[r2SCAN meta-GGA] orthorhombic Ag-Au-Al compound AgAu₄Al [Cmmm]: number of electrons in occupied 4d states per Ag atom = 9.9, Ag 4d-band center vs. EF (occupied states) = -4.47 eV, number of electrons in occupied 5d states per Au atom = 9.7, Au 5d-band center vs. EF (occupied states) = -4.61 eV, number of electrons in occupied 3p states per Al atom = 2.5, Al 3p-band center vs. EF (occupied states) = -4.22 eV